Computed values

According to transition-state theory on rev-vdW-DF2//r2SCAN+rVV10, the reaction MoCl5 → MoCl4* + Cl* at a full inhibitor layer of acetic acid (bound by AcOH + OH* → C2H3O2* + H2O; 4.1 per nm²) on OH-terminated a-MoO3 (4.1 OH/nm²) as a model for molybdenum native oxide (surface cell area 1.46 nm², p = 10 Pa) (remark: not checked against measurements; a product has no bond to the surface, and might desorb; a structure isn't fully relaxed; from a constrained structure, not a true saddle; may be too low, as electrons probably enter the slab's coarsely sampled conduction band; one patch of a glass that a learned potential made; the product can fall back, so it assumes a further step that takes 1 s; the reference layer relaxed to a lower form; the top may be a constrained point on the way into the layer; with estimated vibrations) has a log10 of the site-normalized net reaction rate in s⁻¹ at 250 °C, with competing channels neglected of -1.1, a log10 of the site-normalized net reaction rate in s⁻¹ at 400 °C, with competing channels neglected of -3.9 and a log10 of the site-normalized net reaction rate in s⁻¹ at 550 °C, with competing channels neglected of -5.6.

According to rev-vdW-DF2//r2SCAN+rVV10, the reaction O-[C3H9Si]* + MoO2Cl2 → O-MoO2Cl* + [C3H9Si]Cl at a full inhibitor layer of (dimethylamino)trimethylsilane (bound by SiMe3(NMe2) + H* → SiC3H9* + C2H7N; 2.3 per nm²) on hydroxylated rutile SnO2(110), with 4.7 terminal OH and 4.7 bridging OH per nm² (simulation cell cross-section 1.29 nm²) (remark: not checked against measurements; sensitive to the slab's thickness) has an E(adsorbed products) − E(separated reactants) of -0.12 eV and a reaction energy to the fully separated products, referenced to the separated reactants of 0.20 eV.